Calculated properties

1. rhombohedral MgCdSc₄O₂ (R3̄m, No. 166), superlattice, 1/1 stacking: HSE06 hybrid DFT computed energy gap 0.00 eV
2. hexagonal Ba₂Sr₂Pt₂AuZn (P6̄m2, No. 187), superlattice, 2/2 stacking: r²SCAN+SOC computed energy gap 0.00 eV
3. tetragonal Pt₂B (P4/mmm, No. 123): HSE06 hybrid DFT computed energy gap 0.00 eV
4. CsAuCl4 (C2/c): HSE06 hybrid DFT computed energy gap 3.41 eV
5. RhSbS (P213): HSE06 hybrid DFT computed energy gap 1.55 eV
6. orthorhombic MgSnO₃ (Cmcm, No. 63): GW (G0W0@r²SCAN) computed energy gap 4.11 eV [experimental value: MgSnO3 (phase not stated): optical gap = 3.38 eV (film, direct allowed, spray-deposited from 1:1 Mg:Sn solution, annealed at 500 C, Tauc plot)]
7. VWC2 (Imm2): DFT (PBEsol) computed energy gap 0.00 eV
8. Ti3Hf (P63/mmc): HSE06 hybrid DFT computed energy gap 0.00 eV
9. Rb2SrCaAsP (Pm), 2 + 2 superlattice: HSE06 hybrid DFT computed energy gap 1.82 eV
10. cubic HfFeIrGa (F4̄3m, No. 216): PBEsol+DMFT computed energy gap 0.00 eV
11. tetragonal TaCo₃ (I4/mmm, No. 139): r2SCAN meta-GGA computed energy gap 0.00 eV
12. Pt2Mo-type MoNi₂: HSE12s computed energy gap 0.00 eV
13. tetragonal SnPbTe₂ (P4/nmm, No. 129), superlattice, 4/4 stacking: r2SCAN meta-GGA computed energy gap 0.54 eV
14. hexagonal InSnCu₂ (P6̄m2, No. 187), superlattice, 3/3 stacking: DFT (PBEsol) computed energy gap 0.00 eV
15. rhombohedral TaSeS (R3m, No. 160), superlattice, 1/1 stacking: SCAN computed energy gap 0.00 eV [experimental value: TaSeS (phase not stated): band gap = 0 eV (a metal, no gap)]
16. tetragonal ZrPdCuIn (P4₂/mmc, No. 131): LDA (VWN) computed energy gap 0.00 eV
17. NiTi (P21/m): MVS computed energy gap 0.00 eV [experimental value: band gap = 0 eV (martensite, metallic, no gap)]
18. Sr4GeSi3 (Pmm2): HSE06 hybrid DFT computed energy gap 0.00 eV
19. orthorhombic InGaP₂ (Cmmm, No. 65), superlattice, 1/1 stacking: HSE06 hybrid DFT computed energy gap 1.79 eV [experimental value: Ga0.5In0.5P (alloy, F-43m): band gap = 1.85 eV (direct)]
20. orthorhombic HfZrZnN (Amm2, No. 38), superlattice, 1/1 stacking: HSE06 hybrid DFT computed energy gap 0.00 eV
21. orthorhombic Hf₃Zr₃Ru₄Ir₂ (Pmma, No. 51), superlattice, 2/2 stacking: DFT (PBEsol) computed energy gap 0.00 eV
22. cubic Hf₂C (Fd3̄m, No. 227): r2SCAN meta-GGA computed energy gap 0.00 eV
23. Ti2Co3Ir3 (R-3m), 1 + 1 superlattice: HSE06 hybrid DFT computed energy gap 0.00 eV
24. orthorhombic CsKAgF₅ (Pmmm, No. 47), superlattice, 3/3 stacking: DFT (PBEsol) computed energy gap 0.00 eV